Simulation summary

1. tetragonal LaMg3In4 [P4/mmm, No. 123]: r²SCAN La 5d partial density of states at the Fermi level per eV per La atom 0.52, La 4f partial density of states at the Fermi level per eV per La atom 0.11, In 5s partial density of states at the Fermi level per eV per In atom 0.072, In 5p partial density of states at the Fermi level per eV per In atom 0.33
2. Ce2Pt2Cd [P4/mbm]: r²SCAN Ce 5d partial density of states at the Fermi level per eV per Ce atom 0.89, Ce 4f partial density of states at the Fermi level per eV per Ce atom 1.44, Pt 5d partial density of states at the Fermi level per eV per Pt atom 0.15, Cd 4d partial density of states at the Fermi level per eV per Cd atom 0.010
3. monoclinic Ag5MnTe6 [C2/m, No. 12]: r2SCAN+rVV10 Ag 4d partial density of states at the Fermi level per eV per Ag atom 0.15, Mn 3d partial density of states at the Fermi level per eV per Mn atom 0.28, Te 5s partial density of states at the Fermi level per eV per Te atom 0.011, Te 5p partial density of states at the Fermi level per eV per Te atom 0.74
4. orthorhombic Ca2Rh3Bi4 [Fmmm, No. 69]: r²SCAN Ca 3d partial density of states at the Fermi level per eV per Ca atom 0.13, Rh 4d partial density of states at the Fermi level per eV per Rh atom 0.58, Bi 6s partial density of states at the Fermi level per eV per Bi atom 0.020, Bi 6p partial density of states at the Fermi level per eV per Bi atom 0.30
5. monoclinic Nb2MoS6 [C2/m, No. 12]: r2SCAN+rVV10 Mo 4d partial density of states at the Fermi level per eV per Mo atom 0.76, Nb 4d partial density of states at the Fermi level per eV per Nb atom 0.36, S 3p partial density of states at the Fermi level per eV per S atom 0.19
6. orthorhombic Hf4CuN2 [Cmcm, No. 63]: r²SCAN Hf 5d partial density of states at the Fermi level per eV per Hf atom 0.49, Cu 3d partial density of states at the Fermi level per eV per Cu atom 0.14, N 2p partial density of states at the Fermi level per eV per N atom 0.076
7. cubic SrMgRh4 [F-43m, No. 216]: r²SCAN Sr 4d partial density of states at the Fermi level per eV per Sr atom 0.18, Rh 4d partial density of states at the Fermi level per eV per Rh atom 1.50
8. tetragonal CrSiPO [P4/nmm, No. 129]: r²SCAN Cr 3d partial density of states at the Fermi level per eV per Cr atom 0.16, Si 3p partial density of states at the Fermi level per eV per Si atom 0.24, P 3p partial density of states at the Fermi level per eV per P atom 0.076, O 2p partial density of states at the Fermi level per eV per O atom 0.021
9. monoclinic Sr8PtAg2 [C2/m, No. 12]: r²SCAN Sr 4d partial density of states at the Fermi level per eV per Sr atom 0.70, Pt 5d partial density of states at the Fermi level per eV per Pt atom 0.057, Ag 4d partial density of states at the Fermi level per eV per Ag atom 0.023
10. orthorhombic Zr2TiRh2In3 [Amm2, No. 38]: r²SCAN Zr 4d partial density of states at the Fermi level per eV per Zr atom 0.46, Ti 3d partial density of states at the Fermi level per eV per Ti atom 0.69, Rh 4d partial density of states at the Fermi level per eV per Rh atom 0.33, In 5s partial density of states at the Fermi level per eV per In atom 0.021, In 5p partial density of states at the Fermi level per eV per In atom 0.20
11. monoclinic Y6SiP2Se3 [C2/m, No. 12]: r²SCAN Y 4d partial density of states at the Fermi level per eV per Y atom 0.48, Si 3p partial density of states at the Fermi level per eV per Si atom 0.12, P 3p partial density of states at the Fermi level per eV per P atom 0.062, Se 4p partial density of states at the Fermi level per eV per Se atom 0.070
12. GdCu2 [Imma]: r²SCAN Gd 5d partial density of states at the Fermi level per eV per Gd atom 0.98, Gd 4f partial density of states at the Fermi level per eV per Gd atom 0.052, Cu 3d partial density of states at the Fermi level per eV per Cu atom 0.074